According to DFT-r2SCAN, CoRh2 (space group P-3m1) has an average QTAIM charge of Co of 0.34 e and an average QTAIM charge of Rh of -0.17 e.
According to DFT-r2SCAN, ErCuGe (space group P63mc) has an average volume per atom of 18.2 Å3/atom.
At the DFT-HSE06 level, Ce5C2Cl9 (space group P-1) shows a computed direct gap Eg^dir of 2.44 eV.
At the DFT-r2SCAN level, Ca2GaSnN (space group P21/m) shows an abs. cross section per particle volume (small sphere in water, 400–700 nm) of 11 μm²/μm³ and an abs. cross section per particle volume (small sphere in water, 700–1350 nm) of 2.7 μm²/μm³.
At the DFT-HSE06 level, CuTe2I (space group P21/c) shows a computed direct gap Eg^dir of 1.59 eV, a bandgap calculated with spin–orbit coupling (SOC) of 1.38 eV and a computed direct gap Eg,dir with spin-orbit coupling included of 1.48 eV. In experiments on it, the optical gap is 1.2 eV (single crystal, 298 K, spectral reflectance).
According to DFT-r2SCAN, Y3Pt8Au (space group R3m) has a density of states at the Fermi level with spin-orbit coupling of 0.55 per eV per atom.
According to DFT-r2SCAN, UBN (space group Cmcm) has a lightness in the CIE L*a*b* color space of 75, a CIELAB a* (+ red, − green) of -1, a color parameter b* of 3 and a chroma C* of 3.
At the r²SCAN+U level, Na3CoF7 (space group Cm) shows a Js of 0.084 T.
At the r²SCAN+rVV10 level, C15H12BrN3O (space group P21) shows an electron effective mass along the b axis of 3.0 m0.
According to DFT-r2SCAN, YbAcON (space group Pca21) has an electron occupation of the 5d subshell per ytterbium atom of 1.0, an Yb 5d-band center vs. VBM (occupied states) of -4.37 eV, an electron occupation of the 4f subshell per ytterbium atom of 13.7, an Yb 4f-band center vs. VBM (occupied states) of -0.15 eV, an electron occupation of the 6d subshell per actinium atom of 1.3 and an Ac 6d-band center vs. VBM (occupied states) of -3.25 eV.
At the DFT-r2SCAN level, La5Pd2In19 (space group P4/mmm) shows a bulk modulus B of 60 GPa.
At the DFT-r2SCAN level, Sc8TiGa2 (space group C2/m) shows an average volume per atom of 21.9 Å3/atom.